Calculated properties

According to LDA, a (112̄0) slab of trigonal Cd₃HgTe₄ (P3m1) (4.6 Å slab) has a calculated smallest direct gap of 2.261 eV. As measured, Cd0.75Hg0.25Te (alloy, F-43m) has an optical gap of 1.15 eV (film, electrodeposited as x = 0.72, annealed at 300 C with Hg loss, optical absorption).
According to r²SCAN-L, the (10-10) surface of Y3RhGa3Si2 (P-62m) (17.7 Å film) has a work function of 3.08 eV.
At the r2SCAN level, the Nb_V defect (14-fold site) in tetragonal V₃Cr (P4/mmm) (1/24 substitution) shows a density of states within about 0.4 eV of the Fermi level of 1.314 states/eV per atom.
At the r2SCAN level, Sn2Si4CGe5 (R3) shows a volume of 21.2 Å³ per atom.
According to PBEsol, a (100) slab of orthorhombic SnGeTe₂ (Fdd2) (15.1 Å slab) has a surface energy of 0.37 J/m².
At the r2SCAN level, monoclinic FeCo₃B₄ (Pm) shows a lattice constant a of 3.922 Å, a lattice constant b of 3.012 Å, a lattice constant c of 5.199 Å and a β of the conventional cell of 90.88 °.
At the r2SCAN level, a (010) slab of monoclinic InGaAl₂N₄ (C2/m) (6.0 Å slab) shows a mean distance to the nearest neighbour of 1.933 Å, a distance between the film's outermost nuclei of 4.715 Å and a shortest distance between two atoms of 1.875 Å.
According to rev-vdW-DF2, the Pb_In defect in rhombohedral MgPd₃In₃ (R3̄m) (1/12 substitution) (remark: doubtful: it includes the strain energy of another functional's geometry) has a substitution energy of 0.94 eV.
According to r2SCAN, a (010) slab of orthorhombic AgCuAu₂Sn₂ (Cmme) (6.6 Å slab) has a calculated band gap of 0.00 eV.
At the PET-OMat-S (machine-learned potential) level, a (001) slab of tetragonal Pd₄Te (P4̄2₁c) (14.4 Å slab) shows a surface energy of 0.92 J/m².
At the MVS level, a (101̄1) slab of trigonal Rb₂Sb₂Al₂O₇ (P3̄m1) (12.7 Å slab) shows an electron affinity of 2.36 eV.
According to PBEsol, a (112̄0) slab of rhombohedral CaSn₂ (R3̄m) (11.1 Å slab) has a surface energy of 0.83 J/m².